DFT results

According to HSE06 ΔSCF on r²SCAN+rVV10 geometries, a C atom (bonded to 3 H and Ga; one of 2 alike) of intact adsorbed GaMe3 on bare monoclinic HfO2(001) (coverage 0.95 per nm²) (remark: not checked against measurements; the surface is metastable, as it has a lower form) has a core-level C 1s binding-energy shift (relative to C bonded to 3 H and Ga in gaseous GaMe3) of -0.50 eV.

According to r²SCAN ΔSCF on r²SCAN+rVV10 geometries, a C atom (in a molecule with no bond to the surface; bonded to 3 H and Si; one of 3 alike) of intact adsorbed SiMe3(NMe2) on amorphous SiO₂ with 4.1 OH groups/nm² (surface coverage 0.69 nm⁻²) (remark: not checked against measurements; one small patch, and a learned potential made the glass; the surface is metastable, as it has a lower form) has a core-level C 1s binding-energy shift (relative to C bonded to 3 H and Si in gaseous SiMe3(NMe2)) of -0.24 eV.